First-principles data

formula & case & theory & remark & result \\
\hline
an extra H atom in amorphous Ir45Ta55 & mean over cells, without zero-point energy & r²SCAN & this method missed its lab check on diffusion barriers; for H in metallic glasses such barriers are mostly above the measured ones; a learned potential made the glass & overall activation barrier per atom for permeation from H$_{2}$ in the gas phase 0.53 eV; activation energy for diffusion Q$_{d}$ 0.96 eV \\
one additional O atom incorporated in an amorphous Ti$_{37}$Al$_{27}$C$_{36}$ matrix & in one cell, at the highest saddle of the easiest endless path, with nearby atoms Al 1.80, Al 1.87, Ti 1.96, Ti 2.46 Å away, without zero-point energy & PBEsol on rescaled r2SCAN geometries & not checked against measurements; for H in metallic glasses such barriers are mostly above the measured ones; a learned potential made the glass & per-atom activation energy of the permeation coefficient with spin-triplet O$_{2}$ gas as the reference -3.23 eV \\
one additional H atom incorporated in an amorphous Ru$_{50}$Ta$_{50}$ matrix & in one cell, at the highest saddle of the easiest endless path, with nearby atoms Ru 1.74, Ta 1.88, Ta 1.90 Å away, without zero-point energy & PBEsol on rescaled r2SCAN geometries & the same calculation in r2SCAN missed its lab check on diffusion barriers; for H in metallic glasses such barriers are mostly above the measured ones; a learned potential made the glass & overall activation barrier per atom for permeation from H$_{2}$ in the gas phase -0.01 eV; activation energy for diffusion Q$_{d}$ 0.57 eV \\
one additional O atom incorporated in an amorphous W$_{2}$C matrix & in one cell, at the highest saddle of the easiest endless path, with nearby atoms W 1.95, W 1.99, W 2.07, W 2.38, W 2.47 Å away, without zero-point energy & r²SCAN & not checked against measurements; for H in metallic glasses such barriers are mostly above the measured ones; a learned potential made the glass & per-atom activation energy of the permeation coefficient with spin-triplet O$_{2}$ gas as the reference 0.26 eV; activation energy for diffusion Q$_{d}$ 2.27 eV \\
an extra H atom in amorphous Ta2N & in one cell, at the highest saddle of the easiest endless path, with nearby atoms Ta 1.82, Ta 1.83, Ta 1.87 Å away, without zero-point energy & RPBE on rescaled r2SCAN geometries & not checked against measurements; for H in metallic glasses such barriers are mostly above the measured ones; a learned potential made the glass & overall activation barrier per atom for permeation from H$_{2}$ in the gas phase 0.39 eV; activation energy for diffusion Q$_{d}$ 0.88 eV \\
an extra O atom in amorphous Ru70Ta30 & in one cell, at the highest saddle of the easiest endless path, with nearby atoms Ta 1.96, Ta 1.97, Ru 2.12 Å away, without zero-point energy & RPBE on rescaled r2SCAN geometries & not checked against measurements; for H in metallic glasses such barriers are mostly above the measured ones; a learned potential made the glass & per-atom activation energy of the permeation coefficient with spin-triplet O$_{2}$ gas as the reference -0.33 eV; activation energy for diffusion Q$_{d}$ 1.47 eV \\
an extra N atom in amorphous MoN & in one cell, at the highest saddle of the easiest endless path, with nearby atoms Mo 1.86, Mo 2.03, Mo 2.26 Å away, without zero-point energy & r²SCAN & not checked against measurements; the glass itself settled at a saddle, which makes this unsure; one hop may have a higher saddle; the chain of hops may not join up in DFT; exchange with the host's own atoms wasn't searched, and may be easier; for H in metallic glasses such barriers are mostly above the measured ones; a learned potential made the glass & overall activation barrier per atom for permeation from N$_{2}$ in the gas phase 1.80 eV \\
one additional Cl atom incorporated in an amorphous WN matrix & averaged over supercells, no ZPE correction & PBEsol on rescaled r2SCAN geometries & not checked against measurements; leaves out a cell with no converged saddle; for H in metallic glasses such barriers are mostly above the measured ones; a learned potential made the glass & overall activation barrier per atom for permeation from Cl$_{2}$ in the gas phase 4.76 eV \\
one additional Cl atom incorporated in an amorphous Ti$_{37}$Al$_{27}$C$_{36}$ matrix & averaged over supercells, no ZPE correction & r²SCAN & not checked against measurements; for H in metallic glasses such barriers are mostly above the measured ones; a learned potential made the glass & overall activation barrier per atom for permeation from Cl$_{2}$ in the gas phase 1.74 eV \\
one additional H atom incorporated in an amorphous TaN matrix & averaged over supercells, no ZPE correction & PBEsol on rescaled r2SCAN geometries & not checked against measurements; for H in metallic glasses such barriers are mostly above the measured ones; a learned potential made the glass & overall activation barrier per atom for permeation from H$_{2}$ in the gas phase 0.68 eV; activation energy for diffusion Q$_{d}$ 1.12 eV \\
one additional C atom incorporated in an amorphous WSi$_{2}$ matrix & in one cell, at the highest saddle of the easiest endless path, with nearby atoms W 1.95, W 1.97, W 2.24, W 2.38 Å away, without zero-point energy & RPBE on rescaled r2SCAN geometries & not checked against measurements; for H in metallic glasses such barriers are mostly above the measured ones; a learned potential made the glass & activation energy of permeation (per atom, from diamond) 2.34 eV; activation energy for diffusion Q$_{d}$ 1.65 eV \\
an extra O atom in amorphous Ti42Si8N50 & in one cell, at the highest saddle of the easiest endless path, with nearby atoms Si 1.72, Ti 2.15, Ti 2.19, Ti 2.71 Å away, without zero-point energy & PBEsol on rescaled r2SCAN geometries & not checked against measurements; a saddle's energy may be too low, if the glass itself settled; for H in metallic glasses such barriers are mostly above the measured ones; a learned potential made the glass & per-atom activation energy of the permeation coefficient with spin-triplet O$_{2}$ gas as the reference -1.62 eV; activation energy for diffusion Q$_{d}$ 2.61 eV \\
one additional F atom incorporated in an amorphous TaN matrix & in one cell, at the highest saddle of the easiest endless path, with nearby atoms Ta 2.07, N 2.21, N 2.22, N 2.22, Ta 2.22 Å away, without zero-point energy & PBEsol on rescaled r2SCAN geometries & not checked against measurements; an unconverged hop may be higher; for H in metallic glasses such barriers are mostly above the measured ones; a learned potential made the glass & overall activation barrier per atom for permeation from F$_{2}$ in the gas phase -0.91 eV; activation energy for diffusion Q$_{d}$ 2.66 eV \\
one additional O atom incorporated in an amorphous Ta$_{50}$N$_{32}$O$_{18}$ matrix & in one simulation cell, at the highest saddle point of the most favorable long-range diffusion path, 1.94, 2.01 and 2.10 Å from neighboring Ta atoms, excluding zero-point energy & PBEsol on rescaled r2SCAN geometries & not checked against measurements; exchange with the host's own atoms wasn't searched, and may be easier; for H in metallic glasses such barriers are mostly above the measured ones; a learned potential made the glass & per-atom activation energy of the permeation coefficient with spin-triplet O$_{2}$ gas as the reference -1.14 eV; activation energy for diffusion Q$_{d}$ 2.55 eV \\
an extra H atom in amorphous Ti37Al27C36 & in one cell, at the highest saddle of the easiest endless path, with nearby atoms Al 1.78, Ti 1.89, Ti 2.19 Å away, without zero-point energy & PBEsol on rescaled r2SCAN geometries & not checked against measurements; for H in metallic glasses such barriers are mostly above the measured ones; a learned potential made the glass & overall activation barrier per atom for permeation from H$_{2}$ in the gas phase 0.43 eV; activation energy for diffusion Q$_{d}$ 0.79 eV \\
one additional N atom incorporated in an amorphous Ta$_{4}$N$_{5}$ matrix & averaged over supercells, no ZPE correction & r²SCAN & not checked against measurements; an unconverged hop may be higher; exchange with the host's own atoms wasn't searched, and may be easier; for H in metallic glasses such barriers are mostly above the measured ones; a learned potential made the glass & overall activation barrier per atom for permeation from N$_{2}$ in the gas phase 1.99 eV \\
one additional N atom incorporated in an amorphous TaN matrix & in one simulation cell, at the highest saddle point of the most favorable long-range diffusion path, 1.96, 2.29 and 2.36 Å from neighboring Ta atoms, excluding zero-point energy & RPBE on rescaled r2SCAN geometries & not checked against measurements; exchange with the host's own atoms wasn't searched, and may be easier; for H in metallic glasses such barriers are mostly above the measured ones; a learned potential made the glass & overall activation barrier per atom for permeation from N$_{2}$ in the gas phase 1.32 eV \\
one additional O atom incorporated in an amorphous Ta$_{50}$C$_{25}$N$_{25}$ matrix & in one simulation cell, at the highest saddle point of the most favorable long-range diffusion path, 1.94, 2.16 and 2.17 Å from neighboring Ta atoms, excluding zero-point energy & RPBE on rescaled r2SCAN geometries & not checked against measurements; for H in metallic glasses such barriers are mostly above the measured ones; a learned potential made the glass & per-atom activation energy of the permeation coefficient with spin-triplet O$_{2}$ gas as the reference -1.23 eV \\
one additional O atom incorporated in an amorphous TiN matrix & in one cell, at the highest saddle of the easiest endless path, with nearby atoms Ti 1.90, Ti 1.95, Ti 1.97, Ti 2.13 Å away, without zero-point energy & r²SCAN & not checked against measurements; for H in metallic glasses such barriers are mostly above the measured ones; a learned potential made the glass & per-atom activation energy of the permeation coefficient with spin-triplet O$_{2}$ gas as the reference -1.64 eV \\
one additional F atom incorporated in an amorphous Ti$_{35}$Si$_{22}$N$_{43}$ matrix & in one cell, at the highest saddle of the easiest endless path, with nearby atoms Ti 1.99, Ti 2.00, Si 2.40 Å away, without zero-point energy & RPBE on rescaled r2SCAN geometries & not checked against measurements; for H in metallic glasses such barriers are mostly above the measured ones; a learned potential made the glass & overall activation barrier per atom for permeation from F$_{2}$ in the gas phase -1.43 eV; activation energy for diffusion Q$_{d}$ 2.65 eV \\
one additional O atom incorporated in an amorphous Mo$_{2}$C matrix & averaged over supercells, no ZPE correction & PBEsol on rescaled r2SCAN geometries & not checked against measurements; for H in metallic glasses such barriers are mostly above the measured ones; a learned potential made the glass & per-atom activation energy of the permeation coefficient with spin-triplet O$_{2}$ gas as the reference -0.16 eV; activation energy for diffusion Q$_{d}$ 2.46 eV \\
one additional O atom incorporated in an amorphous MoN matrix & averaged over supercells, no ZPE correction & PBEsol on rescaled r2SCAN geometries & not checked against measurements; an unconverged hop may be higher; leaves out a cell with no converged saddle; for H in metallic glasses such barriers are mostly above the measured ones; a learned potential made the glass & per-atom activation energy of the permeation coefficient with spin-triplet O$_{2}$ gas as the reference -0.67 eV \\
one additional O atom incorporated in an amorphous W$_{36}$Si$_{14}$N$_{50}$ matrix & in one cell, at the highest saddle of the easiest endless path, with nearby atoms W 2.01, W 2.03, W 2.06, Si 2.11, N 2.23 Å away, without zero-point energy & RPBE on rescaled r2SCAN geometries & not checked against measurements; for H in metallic glasses such barriers are mostly above the measured ones; a learned potential made the glass & per-atom activation energy of the permeation coefficient with spin-triplet O$_{2}$ gas as the reference -0.21 eV; activation energy for diffusion Q$_{d}$ 3.39 eV \\
one additional O atom incorporated in an amorphous Ta$_{50}$Si$_{20}$N$_{30}$ matrix & averaged over supercells, no ZPE correction & r²SCAN & not checked against measurements; for H in metallic glasses such barriers are mostly above the measured ones; a learned potential made the glass & per-atom activation energy of the permeation coefficient with spin-triplet O$_{2}$ gas as the reference -1.23 eV \\
one additional F atom incorporated in an amorphous WN matrix & in one cell, at the highest saddle of the easiest endless path, with nearby atoms W 1.99, W 2.13, W 2.14, N 2.26, N 2.27 Å away, without zero-point energy & RPBE on rescaled r2SCAN geometries & not checked against measurements; a cell of the glass isn't fully settled; for H in metallic glasses such barriers are mostly above the measured ones; a learned potential made the glass & overall activation barrier per atom for permeation from F$_{2}$ in the gas phase 0.29 eV; activation energy for diffusion Q$_{d}$ 2.44 eV \\
one additional N atom incorporated in an amorphous Ta$_{36}$Si$_{14}$N$_{50}$ matrix & in one simulation cell, at the highest saddle point of the most favorable long-range diffusion path, 1.89, 1.99 and 2.23 Å from neighboring Ta atoms, excluding zero-point energy & r²SCAN & not checked against measurements; a saddle's energy may be too low, if the glass itself settled; exchange with the host's own atoms wasn't searched, and may be easier; for H in metallic glasses such barriers are mostly above the measured ones; a learned potential made the glass & overall activation barrier per atom for permeation from N$_{2}$ in the gas phase 1.20 eV \\
one additional C atom incorporated in an amorphous Ti$_{42}$Si$_{8}$N$_{50}$ matrix & in one cell, at the highest saddle of the easiest endless path, with nearby atoms N 1.33, Ti 2.09, Ti 2.15, Ti 2.22 Å away, without zero-point energy & RPBE on rescaled r2SCAN geometries & not checked against measurements; for H in metallic glasses such barriers are mostly above the measured ones; a learned potential made the glass & activation energy of permeation (per atom, from diamond) 2.92 eV \\
one additional O atom incorporated in an amorphous Ti$_{35}$Al$_{15}$N$_{50}$ matrix & in one cell, at the highest saddle of the easiest endless path, with nearby atoms Ti 1.86, Ti 1.95, N 2.51 Å away, without zero-point energy & r²SCAN & not checked against measurements; the glass itself settled at a saddle, which makes this unsure; for H in metallic glasses such barriers are mostly above the measured ones; a learned potential made the glass & per-atom activation energy of the permeation coefficient with spin-triplet O$_{2}$ gas as the reference -2.02 eV; activation energy for diffusion Q$_{d}$ 3.59 eV \\
one additional C atom incorporated in an amorphous Ta$_{2}$N matrix & averaged over supercells, no ZPE correction & r²SCAN & not checked against measurements; an unconverged hop may be higher; for H in metallic glasses such barriers are mostly above the measured ones; a learned potential made the glass & activation energy of permeation (per atom, from diamond) 1.32 eV; activation energy for diffusion Q$_{d}$ 2.61 eV \\
one additional C atom incorporated in an amorphous Ru$_{50}$Ta$_{50}$ matrix & in one cell, at the highest saddle of the easiest endless path, with nearby atoms Ru 2.01, Ta 2.09, Ta 2.10, Ta 2.12, Ru 2.31 Å away, without zero-point energy & PBEsol on rescaled r2SCAN geometries & not checked against measurements; for H in metallic glasses such barriers are mostly above the measured ones; a learned potential made the glass & activation energy of permeation (per atom, from diamond) 1.03 eV; activation energy for diffusion Q$_{d}$ 2.06 eV \\
one additional C atom incorporated in an amorphous W$_{2}$N matrix & in one cell, at the highest saddle of the easiest endless path, with nearby atoms W 2.04, W 2.05, W 2.09, W 2.13, W 2.50 Å away, without zero-point energy & r²SCAN & not checked against measurements; for H in metallic glasses such barriers are mostly above the measured ones; a learned potential made the glass & activation energy of permeation (per atom, from diamond) 1.97 eV; activation energy for diffusion Q$_{d}$ 3.38 eV \\
one additional O atom incorporated in an amorphous Ta$_{2}$N matrix & in one simulation cell, at the highest saddle point of the most favorable long-range diffusion path, 1.95, 2.00 and 2.00 Å from neighboring Ta atoms, excluding zero-point energy & PBEsol on rescaled r2SCAN geometries & not checked against measurements; for H in metallic glasses such barriers are mostly above the measured ones; a learned potential made the glass & per-atom activation energy of the permeation coefficient with spin-triplet O$_{2}$ gas as the reference -2.19 eV \\